First-principles data

Pb5C3Ge2 (P3m1), at a pressure of 4.5 GPa; SCAN; density of states within about 0.2 eV of the Fermi level 0.219 states/eV per atom
In3AlO6 (R3), -1.6% (0001) biaxial strain; DFT-PBEsol; energy relative to the unstrained cell 7.333 meV/atom; mean in-plane stress, positive in tension -6.174 GPa
AgNO3 (R3m); PBEsol+D3(BJ) (remark: doubtful: it includes the strain energy of another functional's geometry); formation energy -0.28 eV/atom [expt.: AgNO3 (Pbca): formation enthalpy -124 kJ/mol (298 K)]
Hf2ZrSSe5 (P3m1); MACE-MPA-0+D3(BJ) (machine-learned potential) (remark: without LO-TO splitting); highest zone-center phonon 303 cm-1
GaAl3Sb2As2 (Amm2); DFT-PBE; calculated band gap 0.40 eV
Co8Ge5Si3 (R3), +6.75% [0001]/[1-100] shear strain; SCAN; density of states within about 0.4 eV of the Fermi level 0.438 states/eV per atom
zinc-blende GaBi (F-43m), +1.6% strain along the [001] axis, no transverse cell relaxation; WC (remark: doubtful: the k-mesh, or the interpolation on it, may be too coarse); density of states within about 0.2 eV of the Fermi level 0.124 states/eV per atom
Ge2CO6 (C222); PBE0; calculated band gap 6.20 eV
GeSb (Fm-3m); DFT-PBE; volume 24.7 Å³/atom
Ca4Fe2O7 (Cmce); PBE+U; formation energy -2.69 eV/atom
MoWS2Te2 (P-6m2), +0.75% (0001) biaxial strain; MACE-MPA-0+D3(BJ) (machine-learned potential) (remark: without LO-TO splitting); highest zone-center phonon 401 cm-1
Ti3AlC (Pm-3m); rSCAN; volume 14.4 Å³/atom
MgZnO2 (P3m1); PBE+D3(BJ); lowest optical phonon at the zone centre (negative if imaginary) 128.9 cm⁻¹
Mo2S3Te (P3m1), +0.75% uniaxial strain along [0001]; PET-OMat-S+D3(BJ) (machine-learned potential) (remark: without LO-TO splitting); highest zone-center phonon 449 cm-1
MgGdFe4 (F-43m); PET-OMat-S (machine-learned potential) (remark: not the ground state); bulk modulus 58 GPa
TiCl4 (C2/c); PBE+D3(BJ); lattice constant c 5.940 Å; density 2.523 g/cm³; mean distance to the nearest neighbour 2.256 Å; β of the conventional cell 90.43 ° [expt.: TiCl4 (P21/c): density 2.06 g/cm³ (solid, below melting point)]
RuCo3Si4 (R3); optB88-vdW; density of states within about 0.2 eV of the Fermi level 0.728 states/eV per atom; largest spin moment on one atom 0.005 μB
Hf2TiNb3N6 (P3m1); AM05 (remark: doubtful: it includes the strain energy of another functional's geometry); formation energy -1.46 eV/atom
Zr2Si3C3Sn2 (R3m); rev-vdW-DF2; density 5.475 g/cm³; mean distance to the nearest neighbour 2.193 Å; lattice constant a 3.197 Å; lattice constant c 55.54 Å; mean distance from the Zr site to its first shell of neighbours 2.865 Å
TaTiN2 (P-6); PET-OMat-S (machine-learned potential) (remark: without LO-TO splitting); highest zone-center phonon 686 cm-1
Ga3AlSb4 (Amm2), ε_[010] = -2%, uniaxial; DFT (LDA); lattice constant a 4.306 Å; lattice constant b 8.425 Å; lattice constant c 12.24 Å; density 5.408 g/cm³; mean distance to the nearest neighbour 2.612 Å; shortest distance from Ga to its first shell of neighbours 2.606 Å
Ga4Se3S (P3m1); PBE+D2; electron effective mass 0.14 m_e
Ge2Si5C5 (P3m1), at a pressure of 0.5 GPa; r2SCAN+rVV10; lattice constant a 2.964 Å; lattice constant c 19.56 Å; density 3.857 g/cm³; mean distance to the nearest neighbour 1.909 Å; shortest distance from C to its first shell of neighbours 1.784 Å; longest distance from C to its first shell of neighbours 2.061 Å
AlLuO3 (P3m1); DFT-PBE; volume 12.2 Å³/atom
Sc2CS (P3m1); GW (G0W0 from PBE); calculated band gap 2.11 eV
Ru3Cu4Al3 (Pm), at a pressure of 10 GPa; DFT-r2SCAN; change in volume -4.834 %
ScTe (P63/mmc), ε_[11-20] = +3%, uniaxial; PET-OMAD-S (machine-learned potential); energy relative to the unstrained cell 3.466 meV/atom; uniaxial stress, positive in tension 1.551 GPa
Ti2TaMoAl12 (P4/mmm); DFT-r2SCAN (remark: doubtful: it includes the strain energy of another functional's geometry); formation energy -0.41 eV/atom
ZrSi5N8 (I-4); DFT-PBE; density 3.800 g/cm³; mean distance to the nearest neighbour 1.768 Å; lattice constant a 6.716 Å; lattice constant c 6.659 Å; mean distance from the Zr site to its 4 nearest neighbours 2.010 Å
Fe2CoAl (P4/mmm), +3% [110]/[001] shear strain; DFT-PBEsol; mean distance to the nearest neighbour 2.400 Å; shortest distance from Fe to its first shell of neighbours 2.376 Å; longest distance from Fe to its first shell of neighbours 2.927 Å
MgSnN2 (R3m); AM05; elastic constant C44 41.93 GPa; Poisson's ratio (Hill average) 0.303; longitudinal speed of sound in a polycrystal 6.086 km/s; transverse speed of sound in a polycrystal 3.236 km/s; elastic Debye temperature 441.7 K
CdMg4O5 (I-4m2), -1.6% (001) biaxial strain; SCAN (remark: doubtful); hole mass (harmonic mean over directions) 1.583 m_e